| Formula | System | Method | Remark | Greatest recoil energy of any of the slab's C atoms [eV] |
|---|---|---|---|---|
| monolayer graphene in vacuum | one impact of a neutral 5 eV F atom, incident along the normal, aimed at a point 0.1 Å from the highest C atom, on a line that passes 0.10 Å from C at the top and 1.36 Å from C at the top, slab at 0 K | r²SCAN molecular dynamics | the total energy wasn't well conserved; one trajectory, not a mean | 2.89 |